Calculated properties

| Formula | Case | Theory | Remark | Result |
|---|---|---|---|---|
| amorphous SiOCN with 11% H (modelled as Si40O40N18C10H14) | reaction Si-N + H2 → Si-H + H-N of one molecule with one Si-N bond, at one 1.75 Å bond picked for a low product, with the attacked Si bonded to 2 O and 2 N, and the leaving N to 3 Si at angles of 125° and 126° to the bond | r2SCAN+rVV10 | the glass is a bond-switching model | zero-point correction to the energy of the molecule beside the bond before it reacts (relative to the free gas and the empty glass) 0.03 eV; zero-point correction to the transition-state energy (relative to the free gas and the empty glass) 0.12 eV; zero-point correction to the reaction energy (from the free gas and the empty glass) 0.26 eV |
| SiBCN (amorphous, 8 at% H, model formula Si₂₈B₂₄N₅₄C₈H₁₀) | reaction B-C + H2 → B-H + H-C of one molecule with one B-C bond, at one 1.57 Å bond picked as typical, with the attacked B bonded to 2 N and 1 C, and the leaving C to 2 B and 2 Si at angles of 108°, 113° and 114° to the bond | r2SCAN+rVV10 | the glass is a bond-switching model; this glass's gap and easiest reactions may be those of defects | zero-point correction to the energy of the molecule beside the bond before it reacts (relative to the free gas and the empty glass) 0.17 eV; zero-point correction to the reaction energy (from the free gas and the empty glass) 0.30 eV |
| hydrogenated a-SiCN containing 21 atom % H (Si₄₆N₃₂C₂₆H₂₈ supercell) | reaction Si-H + H2O → Si-OH + H2 of one molecule with one Si-H bond, at one 1.49 Å bond picked for a low transition state, with the attacked Si bonded to 1 H, 1 N and 2 C, and the leaving H to 1 Si | r2SCAN+rVV10 | the glass is a bond-switching model; this glass's gap and easiest reactions may be those of defects | zero-point correction to the energy of the molecule beside the bond before it reacts (relative to the free gas and the empty glass) 0.09 eV; zero-point correction to the reaction energy (from the free gas and the empty glass, with the by-product removed to the gas) -0.15 eV |
| a-Si₄O₅N₂ | reaction Si-N + H2O → Si-OH + H-N of one molecule with one Si-N bond, at one 1.76 Å bond picked as typical, with the attacked Si bonded to 3 O and 1 N, and the leaving N to 3 Si at angles of 111° and 119° to the bond | r2SCAN+rVV10 | a learned potential made the glass | zero-point correction to the energy of the molecule beside the bond before it reacts (relative to the free gas and the empty glass) 0.08 eV; zero-point correction to the reaction energy (from the free gas and the empty glass) 0.13 eV |
| hydrogenated a-SiCN containing 39 atom % H (Si₃₆N₂₂C₂₈H₅₄ supercell) | reaction Si-H + H2S → Si-SH + H2 of one molecule with one Si-H bond, at one 1.49 Å bond picked for a low transition state, with the attacked Si bonded to 1 H, 2 N and 1 C, and the leaving H to 1 Si | r2SCAN+rVV10 | the glass is a bond-switching model | zero-point correction to the energy of the molecule beside the bond before it reacts (relative to the free gas and the empty glass) 0.04 eV; zero-point correction to the reaction energy (from the free gas and the empty glass, with the by-product removed to the gas) -0.11 eV |
| a-Si₃N₄ | reaction Si-N + H2 → Si-H + H-N of one molecule with one Si-N bond, at one 1.74 Å bond picked as typical, with the attacked Si bonded to 4 N, and the leaving N to 3 Si at angles of 109° and 130° to the bond | r2SCAN+rVV10 | a learned potential made the glass | zero-point correction to the energy of the molecule beside the bond before it reacts (relative to the free gas and the empty glass) 0.18 eV |
| amorphous SiOₓ with x = 1.5 (modelled as Si44O66) | reaction Si-O + H2O → Si-OH + H-O of one molecule with one Si-O bond, at one 1.6 Å bond picked as typical, with the attacked Si bonded to 4 O, and the leaving O to 2 Si at an angle of 156° to the bond | r2SCAN+rVV10 | the glass is a bond-switching model | zero-point correction to the energy of the molecule beside the bond before it reacts (relative to the free gas and the empty glass) 0.14 eV |
| a-TiSi₂O₆ | reaction Ti-O + H2O → Ti-OH + H-O of one molecule with one Ti-O bond, at one 1.81 Å bond picked as typical, with the attacked Ti bonded to 4 O, and the leaving O to 1 Si and 1 Ti at an angle of 155° to the bond | r2SCAN+rVV10 | a learned potential made the glass; other bonds change too | zero-point correction to the energy of the molecule beside the bond before it reacts (relative to the free gas and the empty glass) 0.12 eV |
| amorphous Si-O-C network in which 9% of the atoms are C and none are H (model stoichiometry Si₄₂C₁₀O₆₄) | reaction Si-C + H2O → Si-OH + H-C of one molecule with one Si-C bond, at one 1.89 Å bond picked as typical, with the attacked Si bonded to 2 O and 2 C, and the leaving C to 4 Si at angles of 84°, 103° and 112° to the bond | r2SCAN+rVV10 | the glass is a bond-switching model | zero-point correction to the energy of the molecule beside the bond before it reacts (relative to the free gas and the empty glass) 0.12 eV; zero-point correction to the transition-state energy (relative to the free gas and the empty glass) 0.01 eV; zero-point correction to the reaction energy (from the free gas and the empty glass) 0.14 eV |
| OSG (SiCOH) with one methyl group per three Si atoms (modeled as Si₃₀C₁₀O₅₅H₃₀) | reaction Si-O + HCl → Si-Cl + H-O of one molecule with one Si-O bond, at one 1.63 Å bond picked as typical, with the attacked Si bonded to 3 O and 1 C, and the leaving O to 2 Si at an angle of 144° to the bond | r2SCAN+rVV10 | the glass is a bond-switching model | zero-point correction to the energy of the molecule beside the bond before it reacts (relative to the free gas and the empty glass) 0.06 eV; zero-point correction to the reaction energy (from the free gas and the empty glass) 0.14 eV |
| a-HfSiO₄ | reaction Si-O + H2O → Si-OH + H-O of one molecule with one Si-O bond, at one 1.59 Å bond picked for a low transition state, with the attacked Si bonded to 4 O, and the leaving O to 1 Si and 1 Hf at an angle of 117° to the bond | r2SCAN+rVV10 | a learned potential made the glass; other bonds change too | zero-point correction to the energy of the molecule beside the bond before it reacts (relative to the free gas and the empty glass) 0.12 eV |
| amorphous Zr2Al2O7 | reaction Zr-O + H2O → Zr-OH + H-O of one molecule with one Zr-O bond, at one 2.06 Å bond picked as typical, with the attacked Zr bonded to 8 O, and the leaving O to 3 Zr at angles of 111° and 121° to the bond | r2SCAN+rVV10 | a learned potential made the glass; other bonds change too | zero-point correction to the energy of the molecule beside the bond before it reacts (relative to the free gas and the empty glass) 0.13 eV |